Computed values

monoclinic BiLaNa2Te3S in Pm / OFR2 / alloy formation enthalpy from the P2/m parent compounds Na2LaBiTe4 and Na2LaBiS4 6.024 meV per atom